Calculated properties

compound  space group  theory  remark  lowest optical-branch frequency at the BZ center (negative for an imaginary mode) [1/cm]
LuYO4  #8  MACE-MPA-0 (machine-learned potential)  -  105.3
CoPtNi5  #160  PET-OMat-S (machine-learned potential)  -  51.24
NiSb2 (nickel diantimonide)  #205  DFT-PBEsol  -  67.53
CaBiS2Br  #12  MACE-MPA-0 (machine-learned potential)  -  33.18
AgCrO3F  #12  rVV10  -  44.62
WVO4  #60  MACE-MPA-0 (machine-learned potential)  not the ground state  -194.5
Ni3Au2CuSn6  #162  DFT-PBEsol  -  48.96
ScAlTa2O8  #65  DFT-PBEsol  -  23.87
VNb2TaO8  Imm2  MACE-MPA-0 (machine-learned potential)  not the ground state  29.89
Pt2Zn4AlSi  P-6m2  DFT-PBEsol  -  46.83
Ag5Cu  #123  EAM (force field)  -  58.33
Ca4LaSe5  I4/mmm  DFT-PBEsol  -  45.23